Calculations on HfCl4 adsorbed on a full inhibitor layer of trimethylamine (bound by NMe3 → C3H8N* + ½ H2; 3.2 per nm²), less one molecule per cell, on Ru (0001), bare (A = 1.57 nm² per cell) with r2SCAN+rVV10 yield a closest approach of the molecule's Cl to any surface Ru atom of 2.47 Å, a closest approach of the molecule's Hf to any surface Ru atom of 2.65 Å, a Δz of the precursor's Hf from the undisturbed layer's top heavy atom, positive above it of -0.7 Å and a net molecular charge in the adsorbed state (Bader partitioning) of -0.49 e. With r2SCAN+rVV10, we obtain for HfCl4 adsorbed on a full inhibitor layer of (dimethylamino)trimethylsilane (bound by SiMe3(NMe2) + H* → SiC3H9* + C2H7N; 2.5 per nm²), less one molecule per cell, on amorphous RuO2 film on Ru(0001) bearing 3.8 OH/nm² (model of the native oxide on Ru) (A = 1.57 nm² per cell) (remark: one patch of a glass that a learned potential made) a closest approach of the molecule's Cl to any surface Ru atom of 2.35 Å, a closest approach of the molecule's Hf to any surface O atom of 2.10 Å, a Δz of the precursor's Hf from the undisturbed layer's top heavy atom, positive above it of -0.7 Å and a net molecular charge in the adsorbed state (Bader partitioning) of 0.15 e.